amorphous In-Ga-Zn oxide (In:Ga:Zn = 1:4:1), O atom (bonded to 1 In and 2 Ga; 2.96 Å from the defect) at an O vacancy holding two H (charge +2; as one H on metal and a hydroxyl; the missing O was bonded to 1 In, 1 Ga and 1 Zn; nearest metals Ga at 2.0 Å, In at 2.2 Å, Zn at 2.2 Å, Ga at 3.2 Å and Ga at 3.8 Å)
functional: LAK on r2SCAN geometries
remark: such values missed their lab check; a learned potential made the glass
electric quadrupole coupling constant C_Q of the O-17 nucleus: 4.98 MHz

reaction Zr(N(CH3)2)3(Cp)* → Zr(N(CH3)2)2(Cp)* + N(CH3)2* on Si-terminated ZrSi2(021) (axes c < a < b)
functional: harmonic transition-state theory on r2SCAN+rVV10//rev-vdW-DF2
remark: the same calculation in rev-vdW-DF2 missed its lab check on barriers
log10 of the forward rate coefficient in s⁻¹ at 200 °C: 8.0
log10 of the forward rate coefficient in s⁻¹ at 300 °C: 8.8
log10 of the forward rate coefficient in s⁻¹ at 400 °C: 9.3
lg(k_rev/s⁻¹) at 300 °C, site-normalised, unit coverages: -7.0
log10 of the probability of reaction per surface impingement from the gas at 300 °C: -0.1

SrTiO₃ in the cubic Pm-3m structure with 12.5% of the Ti atoms replaced by Sb (2.1×10²¹ cm⁻³), regularly spaced neutral dopants, constrained to the pristine r2SCAN cell, no SO coupling
functional: r²SCAN
remark: not checked against measurements; forms that distort the whole host were lower
free-electron-to-donor ratio n/ND: 1

alpha-Al2O3 [R-3c], Hf on Al's site next to a vacancy of Al, charge -3, spin 1/2, about C1 symmetry, nucleus: Al with 6 O at 1.85 to 2.01 Å, 3.62 Å from the atom with the most spin
functional: DD-PBE0 on HSE06 geometries
e²qQ/h of ²⁷Al: -5.85 MHz
N↑ − N↓ in the atom's Voronoi cell: 0.005 electrons

indium zinc oxide (amorphous, 2 In per 1 Zn), O atom (bonded to 2 In and 2 Zn; 2.47 Å from the defect) at interstitial H (charge -1; as H on metal; nearest metals In at 1.8 Å, Zn at 2.2 Å, Zn at 2.5 Å, In at 2.7 Å and In at 3.0 Å)
functional: LAK on r2SCAN geometries
remark: such values missed their lab check; a learned potential made the glass; usually not the lowest form at this charge; includes a lasting rearrangement of the glass
electric quadrupole coupling constant C_Q of the O-17 nucleus: -1.72 MHz

amorphous In-Zn oxide (In:Zn = 1:1), O atom (neighbours Zn at 1.97 Å (which has 4 O), In at 2.09 Å (4 O), In at 2.16 Å (6 O), Zn at 2.23 Å (4 O); 2.84 Å from the defect) at an O vacancy (charge 0; the missing O was bonded to 3 In; nearest metals In at 2.0 Å, In at 2.3 Å, In at 2.6 Å, Zn at 3.2 Å and Zn at 3.3 Å)
functional: r2SCAN with a full core hole
remark: such values missed their lab check; a learned potential made the glass; it may ionize in a larger cell
O K-edge onset energy relative to that of the same atom in the defect-free cell: -0.40 eV
O K-edge XAS spectral centroid relative to that of the same atom in the absence of the defect: 0.02 eV

interstitial H near the SiO₂/Si₀.₇₅Ge₀.₂₅(001) interface, with the Si₀.₇₅Ge₀.₂₅ strained to Si, amorphous SiO₂ layer, 0.6 Å away from interface 1, bonded to 1 silicon atom(s) when the charge is +1 and 1 when it is -1
functional: HSE06
remark: one site in one model; its rebonding leaves an atom further out short of a bond
total spin moment in charge state -1: 0.00 μ_B
d_min of the H atom (bond to Si, q = -1): 1.483 Å
q_IAO(H), charge state -1: -0.16 e

layered hexagonal (held flat) GaN with In on 8.33% of the cation sites, clamped to the wurtzite phase's (0001) plane at -1% biaxial strain, one quasi-random Ga44In4N48 cell
functional: r2SCAN+rVV10
Bader charge of Ga (average): 1.69 e
Bader charge of In (average): 1.66 e
Bader charge of N (average): -1.68 e